Computed values

Formula  Symmetry  Case  Theory  Remark  Result  experimental value
Cs2BaSnBr2Cl4  I4/mmm, #139  -  DFT-PBEsol  -  ΔH_f -1.83 eV per atom  -
Ga3Al4PAs6  Cm, #8  +2% equibiaxial strain in (100)  DFT-PBE  -  cell length a 13.26 Å; cell length b 4.116 Å; unit-cell edge length c 12.34 Å; crystallographic density D_x 3.955 g/cm^3; avg. NN distance r_NN 2.467 Å; min. As–1NN distance 2.476 Å  -
Al4As3P  P-43m  -  GFN1-xTB (tight binding)  -  volume 21.5 Å³/atom  -
Sb4S4BrI3  Pm, #6  +1% axial strain in the [001] direction  DFT (LDA)  -  calculated energy gap 1.34 eV  -
Li2NiH4  I4/mmm, #139  -  DFT-PBE  -  volume 8.3 Å³/atom  -
Ni2PbSn2O8  R-3m, #166  -  PBE+U  -  magnetization M 0.00 μB/atom  -
1T-PtSe2  P-3m1, #164  +1% axial strain in the [0001] direction  DFT-r2SCAN  -  DOS within ~0.2 eV of E_F 0.192 states/eV per atom; mean magnitude of the group velocity on the Fermi surface 4.510 10⁵ m/s  -
Sr2ZrTiO6  P4mm  -  DFT-PBEsol  -  average electron effective mass 0.63 m0  -
wurtzite AlAs  P63mc, #186  -  DFT (LDA)  -  arithmetic mean of the Voigt and Reuss shear moduli 41.56 GPa; polycrystalline Young's modulus (Hill) 105.1 GPa; C11 135.6 GPa; C12 50.35 GPa; C13 35.86 GPa  AlAs (F-43m): shear modulus = 42.4 GPa, Young's modulus = 116 GPa
V2N  P-3m1, #164  -  DFT-r2SCAN  without LO-TO splitting  highest Γ-point phonon frequency 611 cm⁻¹  -
ScTaO4  P-1, #2  -  DFT-PBEsol  -  low-frequency dielectric constant 19.9  -
VMoB4  Pmmm, #47  at the lattice parameters of NbMoB4  DFT-PBEsol  -  avg. NN distance r_NN 1.968 Å; V-site bond length averaged over the 12 nearest neighbours 2.403 Å  -